Cs₂CaSiO₄ (No. 29)
functional: r2SCAN
mass per unit volume: 4.24 g/cc
cohesive energy of the solid: 5.11 eV atom⁻¹

Ca₄Bi₂O₉ (No. 165)
functional: r2SCAN
mass per unit volume: 5.53 g/cc
decomposition energy ΔE_d (compound minus competing phases): 7 meV per atom
cohesive energy of the solid: 4.82 eV atom⁻¹

Ni₉Be₃Si₄ (No. 221)
functional: r2SCAN
mass per unit volume: 6.95 g/cc
decomposition energy ΔE_d (compound minus competing phases): 35 meV per atom
cohesive energy of the solid: 4.98 eV atom⁻¹
electronic density of states at the Fermi level N(E_F): 0.48 per eV per atom

AgCu₂TaTe₄ (No. 111)
functional: r2SCAN
mass per unit volume: 6.72 g/cc
decomposition energy ΔE_d (compound minus competing phases): -5 meV per atom
cohesive energy of the solid: 3.78 eV atom⁻¹